Calculated properties

Compound; Space group; Functional; Lowest optical-branch frequency at the BZ center (negative for an imaginary mode) [cm-1]
Y2Ni2GeSi; P-6m2; PET-OMat-S (machine-learned potential); 45.03